Calculated properties

formula  space group  theory  remark  formation enthalpy [eV atom⁻¹]  expt.
BrCN  #107  optB88-vdW  -  0.35  BrCN (Pmmn): formation enthalpy = 33.58 kcal/mol (298 K)
AuNiS<sub>2</sub>  #13  DFT-HSE06  -  -0.18  -
LiRb2SbF6  #225  PET-MAD-S 1.6+D3(BJ) (machine-learned potential)  -  -2.88  -
Ir<sub>6</sub>TiV  #187  TPSS  doubtful: it includes the strain energy of another functional's geometry  -0.59  -
V2N  I41/amd  optB88-vdW  doubtful: it includes the strain energy of another functional's geometry  -1.01  V2N (P-31m): formation enthalpy = -264.5 kJ/mol, or -0.9138 eV/atom (298 K)
HfPt<sub>4</sub>Sb<sub>4</sub>Zr<sub>2</sub>  #121  DFT-r2SCAN  -  -1.02  -
As<sub>2</sub>Y<sub>3</sub>  #166  DFT-r2SCAN  -  -1.38  -
Ba<sub>2</sub>GePbS<sub>8</sub>Sr<sub>2</sub>  #6  MS1  doubtful: it includes the strain energy of another functional's geometry  -1.45  -
Al<sub>3</sub>CoNi<sub>2</sub>  #123  PET-OMat-S (machine-learned potential)  -  -0.63  -
Al<sub>8</sub>AuGa<sub>4</sub>PtY<sub>2</sub>  #139  SevenNet-l3i5 (machine-learned potential)  -  -0.54  -
Al<sub>2</sub>C<sub>2</sub>CrTa<sub>3</sub>  #156  DFT-PBEsol  -  -0.46  -
Pt<sub>4</sub>Sc<sub>5</sub>Si  #123  r2SCAN+rVV10  doubtful: it includes the strain energy of another functional's geometry  -1.15  -
HfS<sub>6</sub>Se<sub>2</sub>Zr<sub>3</sub>  #166  DFT-HSE06  -  -1.68  -
Ag2CdGeS3Te  Pm  DFT-HSE06  -  -0.37  -
O<sub>8</sub>Ta<sub>2</sub>W  #8  DFT-PBEsol  -  -2.61  -
Co<sub>4</sub>CrGa<sub>3</sub>  #123  PET-OMat-S (machine-learned potential)  -  -0.17  -